Calculated properties

Within r²SCAN, Ba2Zn3AlSn4 in P-4m2 is found to have a Fermi-level density of states of 0.19 per eV per atom.
Zr6NbBi2 in P-62m was studied in r²SCAN, where its cell volume per atom equals 23.2 Å^3/atom.